* water-solvated anion C2H7O7P2⁻, singlet, closed by a hydrogen bond from an acidic OH to another of its oxygens, protonated at alcohol O and phosphoryl O ×3; ligand, in any protonation state: 1-hydroxyethane-1,1-diphosphonate: B3LYP-D4/C-PCM with no outer waters O-H bond length of the most positive H 0.973 Å, zero-point energy 307.2 kJ/mol
* [Cu(C2O4)(H2O)]− in water, distorted T-shaped, singlet, ligand bound by 2 carboxyl O; ligand, in any protonation state: oxalate: B3LYP-D4/C-PCM with no outer waters O-H bond length of the most positive H 0.972 Å, zero-point energy 130.4 kJ/mol, coordination number of Cu 3
* aqueous [Cu(C3H4N2)(OH)(H2O)3]⁺, square pyramidal, doublet, ligand bound by 1 ring N, protonated at ring N; ligand, in any protonation state: pyrazole: B3LYP-D4/C-PCM with no outer waters O-H bond length of the most positive H 0.972 Å, zero-point energy 419.1 kJ/mol, coordination number of Cu 5
* dication [Zr(C6H6O7)(H2O)5]²⁺ in water, square antiprismatic, singlet, ligand bound by 1 alcohol O and 2 carboxyl O, protonated at carboxyl O ×2; ligand, in any protonation state: citrate: B3LYP-D4/C-PCM with no outer waters O-H bond length of the most positive H 0.972 Å, zero-point energy 669.4 kJ/mol, coordination number of Zr 8
* [MoO2F3(OH)]³⁻ in aqueous solution, distorted octahedral, S = 1/2: B3LYP-D4/C-PCM with no outer waters O-H bond length of the most positive H 0.969 Å, zero-point energy 58.8 kJ/mol, coordination number of Mo 6
* aqueous [WO(C6H4O2)(C6H5O2)(OH)] complex, distorted octahedral, singlet, ligand bound by 3 phenolic O and 1 phenolic OH, protonated at coordinated phenolic O; ligand, in any protonation state: catecholate: B3LYP-D4/C-PCM with no outer waters O-H bond length of the most positive H 0.972 Å, zero-point energy 532.7 kJ/mol, coordination number of W 6
* aqueous [Ti(C6H8N3O2)(OH)3] complex, distorted octahedral, singlet, ligand bound by 1 amine N, 1 carboxyl O and 1 ring N, protonated at ring N; ligand, in any protonation state: L-histidinate: B3LYP-D4/C-PCM with no outer waters O-H bond length of the most positive H 0.968 Å, zero-point energy 498.8 kJ/mol, coordination number of Ti 6
* [Bi(NH3)2(H2O)6]³⁺(aq), dodecahedral geometry, singlet state: B3LYP-D4/C-PCM with no outer waters O-H bond length of the most positive H 0.972 Å, zero-point energy 576.8 kJ/mol, coordination number of Bi 8
* dication [Ni(N2H4)(H2O)5]²⁺ in water, octahedral, triplet, ligand bound by 1 amine N; ligand, in any protonation state: hydrazine: B3LYP-D4/C-PCM with no outer waters O-H bond length of the most positive H 0.971 Å, zero-point energy 475.3 kJ/mol, coordination number of Ni 6
* [Co(NCS)(H2O)5]⁺ cation in water, octahedral, quartet, ligand bound by 1 N; ligand, in any protonation state: thiocyanate: B3LYP-D4/C-PCM with no outer waters O-H bond length of the most positive H 0.971 Å, zero-point energy 347.2 kJ/mol, coordination number of Co 6
* [Co(NO3)(H2O)5]⁺ cation in water, octahedral, quartet, ligand bound by 1 O; ligand, in any protonation state: nitrate: B3LYP-D4/C-PCM with no outer waters O-H bond length of the most positive H 0.971 Å, zero-point energy 364.2 kJ/mol, coordination number of Co 6
* [MoO(HO2)(O2)2(H2O)]− in water, roughly pentagonal bipyramidal, singlet, ligand bound by 5 O, protonated at O; ligand, in any protonation state: peroxide: B3LYP-D4/C-PCM with no outer waters O-H bond length of the most positive H 0.970 Å, zero-point energy 145.9 kJ/mol, coordination number of Mo 7
* aqueous [BiCl5(H2O)]²⁻, octahedral, singlet: B3LYP-D4/C-PCM with no outer waters O-H bond length of the most positive H 0.972 Å, zero-point energy 70.3 kJ/mol, coordination number of Bi 6
* [SnCl5(H2O)]− in water, singlet octahedral complex: B3LYP-D4/C-PCM with no outer waters O-H bond length of the most positive H 0.974 Å, zero-point energy 78.2 kJ/mol, coordination number of Sn 6
* aqueous [Cu(CH3S)(H2O)2] complex, distorted T-shaped, singlet, ligand bound by 1 thiol S; ligand, in any protonation state: methanethiolate: B3LYP-D4/C-PCM with no outer waters O-H bond length of the most positive H 0.971 Å, zero-point energy 224.3 kJ/mol, coordination number of Cu 3
* [CuF2(OH)(H2O)]− in water, square planar, doublet: B3LYP-D4/C-PCM with no outer waters O-H bond length of the most positive H 0.972 Å, zero-point energy 105.3 kJ/mol, coordination number of Cu 4
* [MoCl(OH)5]²⁻ dianion in the aqueous phase, triplet state, octahedral geometry: B3LYP-D4/C-PCM with no outer waters O-H bond length of the most positive H 0.969 Å, zero-point energy 168.4 kJ/mol, coordination number of Mo 6
* dication [In(H2PO2)(H2O)5]²⁺ in water, octahedral, singlet, ligand bound by 1 O; ligand, in any protonation state: hypophosphite: B3LYP-D4/C-PCM with no outer waters O-H bond length of the most positive H 0.974 Å, zero-point energy 399.8 kJ/mol, coordination number of In 6
* [VO2(H3SiO4)(OH)]− in water, tetrahedral, singlet, ligand bound by 1 O, protonated at O ×3; ligand, in any protonation state: silicate: B3LYP-D4/C-PCM with no outer waters O-H bond length of the most positive H 0.969 Å, zero-point energy 174.9 kJ/mol, coordination number of V 4
* aqueous [MoOF2(OH)(H2O)2] complex, distorted octahedral, S = 1/2: B3LYP-D4/C-PCM with no outer waters (remark: a structure keeps a stray imaginary mode) O-H bond length of the most positive H 0.974 Å, zero-point energy 183.5 kJ/mol, coordination number of Mo 6
* aqueous [Au(C5H7O2)(H2O)] complex, linear, singlet, ligand bound by 1 C; ligand, in any protonation state: acetylacetonate: B3LYP-D4/C-PCM with no outer waters O-H bond length of the most positive H 0.973 Å, zero-point energy 354.9 kJ/mol, coordination number of Au 2
* dication [Cr(C2H3N3)(OH)(H2O)4]²⁺ in water, octahedral, quartet, ligand bound by 1 ring N, protonated at ring N; ligand, in any protonation state: 1,2,4-triazole: B3LYP-D4/C-PCM with no outer waters O-H bond length of the most positive H 0.973 Å, zero-point energy 462.4 kJ/mol, coordination number of Cr 6
* [Fe(C6H5N3)(H2O)5]³⁺(aq), octahedral, sextet, ligand bound by 1 ring N, protonated at ring N; ligand, in any protonation state: benzotriazole: B3LYP-D4/C-PCM with no outer waters O-H bond length of the most positive H 0.974 Å, zero-point energy 611.0 kJ/mol, coordination number of Fe 6
* aqueous [CdCl(H2O)5]⁺, octahedral, singlet: B3LYP-D4/C-PCM with no outer waters O-H bond length of the most positive H 0.971 Å, zero-point energy 315.6 kJ/mol, coordination number of Cd 6
* aqueous [CuF2(H2O)4], octahedral, doublet: B3LYP-D4/C-PCM with no outer waters O-H bond length of the most positive H 0.971 Å, zero-point energy 257.3 kJ/mol, coordination number of Cu 6
* aqueous [Mn(SO4)(H2O)5] complex, octahedral, sextet, ligand bound by 1 sulfuryl O; ligand, in any protonation state: sulfate: B3LYP-D4/C-PCM with no outer waters O-H bond length of the most positive H 0.971 Å, zero-point energy 362.1 kJ/mol, coordination number of Mn 6
* aqueous [In(C6H6NO6)(H2O)3] complex, capped octahedral, singlet, ligand bound by 1 amine N and 3 carboxyl O; ligand, in any protonation state: nitrilotriacetate: B3LYP-D4/C-PCM with no outer waters O-H bond length of the most positive H 0.972 Å, zero-point energy 539.4 kJ/mol, coordination number of In 7
* [Cu(CH2N5)(OH)]− in water, linear, singlet, ligand bound by 1 ring N; ligand, in any protonation state: 5-aminotetrazolate: B3LYP-D4/C-PCM with no outer waters O-H bond length of the most positive H 0.968 Å, zero-point energy 170.1 kJ/mol, coordination number of Cu 2
* [GeCl4(OH)(H2O)]− in water, singlet octahedral complex: B3LYP-D4/C-PCM with no outer waters O-H bond length of the most positive H 0.973 Å, zero-point energy 113.3 kJ/mol, coordination number of Ge 6
* aqueous [Zr(OH)4(H2O)2], distorted octahedral, singlet: B3LYP-D4/C-PCM with no outer waters O-H bond length of the most positive H 0.970 Å, zero-point energy 250.1 kJ/mol, coordination number of Zr 6
* aqueous [NbO(C2H4NO2)(OH)2(H2O)], distorted octahedral, singlet, ligand bound by 1 amine N and 1 carboxyl O; ligand, in any protonation state: glycinate: B3LYP-D4/C-PCM with no outer waters O-H bond length of the most positive H 0.971 Å, zero-point energy 322.1 kJ/mol, coordination number of Nb 6
* aqueous [Zn(C2H6O7P2)(H2O)4] complex, octahedral, singlet, ligand bound by 2 phosphoryl O, protonated at alcohol O and phosphoryl O ×2; ligand, in any protonation state: 1-hydroxyethane-1,1-diphosphonate: B3LYP-D4/C-PCM with no outer waters O-H bond length of the most positive H 0.972 Å, zero-point energy 542.2 kJ/mol, coordination number of Zn 6